DD-PBE0 on HSE06 geometries run on wurtzite aluminium nitride, vacancy-Be pair (Vac_{Al}–Be_{Al}), charge -1, spin 3/2, about Cs symmetry, nucleus: N with 1 Be at 1.76 Å and 2 Al at 1.87 Å, with the most spin (remark: a state with opposed spins is lower; the ground state is unsure) finished: isotropic ¹⁴N hyperfine coupling a = 8.17 MHz, axial ¹⁴N hyperfine coupling b (A∥ = a + 2b) = 11.9 MHz, quadrupole coupling eQVzz/h of ¹⁴N = 5.28 MHz, net spin on the atom (in its Voronoi cell) = 0.787 electrons
DFT-HSE06 run on c-boron nitride, Cu at the B position, charge 0, spin 1, about C2v symmetry, nucleus: N with 3 B at 1.53 to 1.54 Å and 1 Cu at 1.82 Å, 1.82 Å from the atom with the most spin, mean of 2 alike finished: isotropic ¹⁴N hyperfine coupling a = 11.8 MHz, axial ¹⁴N hyperfine coupling b (A∥ = a + 2b) = 9.09 MHz, quadrupole coupling eQVzz/h of ¹⁴N = 0.89 MHz, field-gradient asymmetry η = 0.26, net spin on the atom (in its Voronoi cell) = 0.316 electrons, net s spin on the atom (in its PAW sphere) = 0.012 electrons
DD-PBE0 on HSE06 geometries run on wurtzite gallium mononitride, H-Li pair (H_{i}–Li_{Ga}), charge 0, spin 1/2, about Cs symmetry, nucleus: N with 4 Ga at 1.94 to 1.96 Å, 3.0 Å from the atom with the most spin, mean of 2 alike finished: isotropic ¹⁴N hyperfine coupling a = 3.28 MHz, axial ¹⁴N hyperfine coupling b (A∥ = a + 2b) = 3.02 MHz, quadrupole coupling eQVzz/h of ¹⁴N = 0.31 MHz, net spin on the atom (in its Voronoi cell) = 0.054 electrons
DD-PBE0 on HSE06 geometries run on β-trisilicon tetranitride, B-Al pair (B_{Si}–Al_{Si}), charge -1, spin 1/2, about Cs symmetry, nucleus: N with 3 Si at 1.73 to 1.75 Å, 2.84 Å from the atom with the most spin, mean of 2 alike finished: isotropic ¹⁴N hyperfine coupling a = 4.46 MHz, axial ¹⁴N hyperfine coupling b (A∥ = a + 2b) = 3.68 MHz, quadrupole coupling eQVzz/h of ¹⁴N = -1.73 MHz, net spin on the atom (in its Voronoi cell) = 0.062 electrons